Relaxed structures from a DFT study of the gas-phase oxidative addition Pt(CH2CHCH2)2 + CH4 → PtH(CH2CHCH2)2(CH3)

They can include metastable forms and fragments. Learned potentials proposed many of the starting structures.

A free molecule (7 C, 14 H and 1 Pt atoms, singlet), relaxed in ωB97X-D3(BJ):
22
pbc="F F F"
Pt 0.328 -0.035 0.191
C -1.123 0.494 -1.532
H -2.208 0.471 -1.402
H -0.705 1.437 -1.887
C -0.448 -0.72 -1.738
H -1.019 -1.65 -1.638
C 0.985 -0.811 -1.714
H 1.421 -1.813 -1.756
H 1.579 -0.034 -2.203
C -0.59 0.606 2.043
H -1.137 1.552 2.049
H 0.147 0.496 2.844
C -1.283 -0.555 1.564
H -2.265 -0.416 1.098
C -0.61 -1.771 1.358
H -1.13 -2.581 0.838
H 0.203 -2.076 2.02
C 1.41 1.699 -0.236
H 2.481 1.472 -0.34
H 1.293 2.439 0.569
H 1.072 2.161 -1.176
H 1.597 -0.366 1.049
